DFT results

Formula  Symmetry  Case  Theory  Remark  Result  measured
Ba11Ca7B12N24  C2/m, monoclinic  -  r²SCAN+rVV10  -  density 4.16 g/cm³; energy above competing phases 1 meV/atom; cohesive energy 5.60 eV/atom  -
InBrCl2  Fddd  -  r²SCAN+rVV10  -  density-of-states mass of the electrons 0.47 mₑ; density-of-states mass of the holes 2.32 mₑ; electrons' least distance to the next band, among the states near their edge 0.31 eV; electron mass in the lightest direction 0.39 mₑ; electron mass in the heaviest direction 0.56 mₑ; distance from the electrons' edge to the other spin's 0.00 eV  -
Bi2OF4(110)  C2/c, monoclinic  -  r²SCAN+rVV10  -  surface energy 0.48 J/m²  -
PbNb2O6 (lead metaniobate)  C2/c, monoclinic  (001) slab  r2SCAN meta-GGA  -  surface energy 0.68 J/m²  -
BeSi2CN2  Cmc2_1, orthorhombic  -  HSE06 hybrid DFT  -  theoretical band gap 4.28 eV  -
Ge3W2MoO12  C2/m, monoclinic  -  r²SCAN+rVV10  -  shear modulus 135 GPa; Young's modulus 348 GPa  -
Sr2Pb4(OH)2S5  R-3m  -  r²SCAN+rVV10  -  volume 21.8 Å³ per atom  -
LiPtAl2(111)  Fm-3m, cubic  -  r2SCAN meta-GGA  -  work function 3.35 eV  -
LiLa2AsO6  R-3  (10-14) surface  r2SCAN meta-GGA  -  surface energy 1.10 J/m²  -
Er3Zn6Si2  R-3m  -  r2SCAN meta-GGA  4f levels left out  theoretical band gap 0.00 eV  -
TaMo2C3  P-62m  dilute O solute  r2SCAN meta-GGA  -  heat of solution of O on C's site -4.03 eV; heat of solution of O on C's site at saturation -0.18 eV; change of volume by one atom of O on C's site -0.5 Å³  -
Ag2MgSn2Cl8  Pnn2  carriers: holes  HSE06 with spin-orbit coupling where it matters, averaged at 300 K, over all directions  -  mean hole mass in HSE06 0.70 mₑ  -
Tl16La16RhTi14VO64  P4mm  -  r²SCAN+U+rVV10  -  formation energy -2.92 eV per atom  -
V3NiO(010)  Cmcm, orthorhombic  -  r2SCAN meta-GGA  -  surface energy 2.01 J/m²  -
Rb3Y18Sn4Se17  Cm, monoclinic  -  r2SCAN meta-GGA  -  surface energy of the lowest termination of the easiest face 0.65 J/m²; work function of the lowest termination of the easiest face 3.26 eV  -
KAlTe2  I-42d, tetragonal  -  G0W0 from r²SCAN (with r²SCAN's spin-orbit coupling added)  -  theoretical least direct gap by G0W0 with spin-orbit coupling 3.44 eV; theoretical excess of the least direct gap over the band gap by G0W0 with spin-orbit coupling 0.00 eV  -
Cd2ZnBeTe4  I-4, tetragonal  -  HSE06+D3  -  formation energy -0.47 eV per atom  -
W3Au2Si6  Immm, orthorhombic  -  r2SCAN meta-GGA  -  density 11.39 g/cm³; cohesive energy 5.44 eV/atom; states at Fermi level 0.267 per eV per atom  -
Zn8Ga4TaSb3N16  P1  -  HSE06 hybrid DFT  -  theoretical band gap 2.34 eV  -
Gd7Cu16TaO32  C2, monoclinic  -  r²SCAN+U  -  density 7.59 g/cm³; energy above competing phases 28 meV/atom  -
Sr3GdSn12O15N  P3  -  HSE06 hybrid DFT  -  theoretical band gap 2.07 eV  -
NdAgThTe4  P2/m, monoclinic  -  r²SCAN+rVV10  -  volume 35.3 Å³ per atom  -
InPO4  Pmn21  -  r2SCAN meta-GGA  -  density 5.05 g/cm³; cohesive energy 5.08 eV/atom  InPO4 (orthorhombic, Cmcm): density = 4.828 g/cm³
SrRhGe3  I4mm, tetragonal  -  r2SCAN meta-GGA  -  shear modulus 41 GPa; Young's modulus 106 GPa  -